Task: estimate the DFT-r2SCAN result for CrAu3 (space group Pm-3m) (spins 120° spiral).
Answer: N(E) within ~0.4 eV of EF 0.352 states/eV per atom, max. atomic spin moment ms 3.911 μB and magnetic energy difference ΔE vs. the FM-start calculation 34.47 meV per Cr atom

Task: estimate the RPA@r²SCAN result for PtLi7 (space group Fm-3m).
Answer: heat of formation -0.14 eV/atom

Task: estimate the DFT-HSE06 result for the Mg-La-Au-Ag compound Mg4La2AuAg (space group Amm2, no. 38) (+3.6% biaxial strain parallel to (010)).
Answer: computed band-gap energy 0.00 eV

Task: estimate the SevenNet-0 (machine-learned potential) result for the V-W-Ru compound V6WRu (space group P4/mmm, no. 123).
Answer: lowest zone-center optical phonon frequency (negative if imaginary) 81.44 1/cm

Task: estimate the PET-OMat-S (machine-learned potential) result for AgIn5 (space group Cmmm) (+0.8% biaxial strain in the (100) plane) (remark: doubtful: it relaxed to a cell whose proportions differ from the given one's by over 8%).
Answer: volume per atom 25.7 A^3/atom

Q: What does r²SCAN+rVV10 give for oP10-iron tetraboride (+3% biaxial strain parallel to (001))?
A: The N(E) within ~0.2 eV of EF is 0.376 states/eV per atom.

Q: What does DFT (LDA) give for the Fe-Co-Pt compound FeCo9Pt2 (space group P3m1, no. 156) (remark: doubtful: it includes the strain energy of another functional's geometry)?
A: The heat of formation is 0.09 eV/atom.

Task: estimate the PET-OMAD-S (machine-learned potential) result for cadmium lead tin sulfide (Cd2Pb3SnS6) (space group P3m1, no. 156).
Answer: incompressibility 61 GPa

Q: What does DFT-PBEsol give for Cs2SeI6 (space group Fm-3m, no. 225)?
A: The incompressibility is 12 GPa.

Task: estimate the DFT-PBEsol result for the Ta-Mn-Ga compound TaMn2Ga (space group P4/mmm, no. 123).
Answer: total magnetic moment per atom 0.53 μB per atom

Task: estimate the PET-MAD-S 1.6+D3(BJ) (machine-learned potential) result for Sc2H2IBr3 (space group P3m1, no. 156).
Answer: heat of formation -1.61 eV/atom

Task: estimate the PET-OMat-S (machine-learned potential) result for the Ni-Ag-Cu compound Ni2AgCu3 (space group P4/mmm, no. 123).
Answer: Voigt–Reuss–Hill shear modulus 45.76 GPa, E_VRH 124.3 GPa, c11 211.9 GPa, c12 92.33 GPa, c13 137.9 GPa and c33 158.7 GPa

Q: What does MS0 give for CuAu-ordered CuGaS2 (space group P-4m2)?
A: The effective mass of electrons is 0.17 mₑ.
Experimentally, CuGaS2 (I-42d) has an electron mass of 0.13 m_e (phase-shift-difference).

Task: estimate the rVV10 result for scandium bismuth selenide (ScBi2Se4) (space group R-3m, no. 166).
Answer: N(E) within ~0.2 eV of EF 0.458 states/eV per atom, c11 72.01 GPa, c12 26.85 GPa, c13 29.51 GPa, c33 74.34 GPa and c44 2.47 GPa

Q: What does DFT-PBEsol give for niobium monosulfide (space group P-6m2, no. 187)?
A: The N(E) within ~0.2 eV of EF is 0.596 states/eV per atom and the average vF is 5.856 10⁵ m/s.

Q: What does DFT-r2SCAN give for Sr4TiGeO8 (space group Cmmm)?
A: The heat of formation is -3.06 eV/atom.